| compound | case | method | remark | molecular adsorption energy (negative if bound) [eV] |
|---|---|---|---|---|
| amorphous SiO2 with 4.1 OH per nm², carrying the product of O-H* + Mo(C6H6)2 → O-Mo(C6H6)(C6H6·H)* | H2 adsorbed, 1.45 nm² of surface per supercell | r2SCAN+rVV10 | not checked against measurements; one patch of a glass that a learned potential made; the precursor's own reaction is doubtful; the slab has a lower form | -0.09 |